Simulation summary

r2SCAN+rVV10 run on unsupported (001) nanosheet comprising 6 cationic layers of orthorhombic Pca21-HfO2, polar direction [001], NH3 taken up on top and bottom (1 each per 26 Å² cell), faces identified by the polarization of the freshly cut slab (remark: not checked against measurements; the film left that phase as it relaxed, and what it became depends on the search) finished: avg. bond length (cation layer no. 1 from the +P surface) = 2.094 angstrom, avg. bond length (cation layer no. 2 from the +P surface) = 2.108 angstrom, avg. bond length (cation layer no. 3 from the +P surface) = 2.111 angstrom, avg. bond length (cation layer no. 4 from the +P surface) = 2.111 angstrom, avg. bond length (cation layer no. 5 from the +P surface) = 2.108 angstrom, avg. bond length (cation layer no. 6 from the +P surface) = 2.094 angstrom
r2SCAN+rVV10 run on 2-cation-layer unsupported (001) slab of anatase TiO2 (space group I41/amd), clean surface (remark: not checked against measurements) finished: ⟨d_bond⟩ in cation layer 1 from the surface (both faces averaged) = 1.868 angstrom
r2SCAN+rVV10 run on unsupported (100) nanosheet comprising 3 cationic layers of orthorhombic Pca21-ZrO2, polar along c, both faces bare (remark: not checked against measurements; the film left that phase as it relaxed, and what it became depends on the search) finished: ⟨d_bond⟩ in cation layer 1 from the surface (both faces averaged) = 2.042 angstrom, ⟨d_bond⟩ in cation layer 2 from the surface (both faces averaged) = 2.079 angstrom
r2SCAN+rVV10 run on T-phase (P42/nmc) Hf0.5Zr0.5O2 (110) film with 6 layers of metal ions and vacuum on both sides, -1.5% equibiaxial strain, adsorbate-free, plane-by-plane Hf/Zr alternation, hkl relative to a 3.6 × 3.6 × 5.2 Å cell (remark: not checked against measurements; it may have no barrier to the lower form; only metastable) finished: ⟨d_bond⟩ in cation layer 1 from the surface (both faces averaged) = 2.065 angstrom, ⟨d_bond⟩ in cation layer 2 from the surface (both faces averaged) = 2.140 angstrom, ⟨d_bond⟩ in cation layer 3 from the surface (both faces averaged) = 2.147 angstrom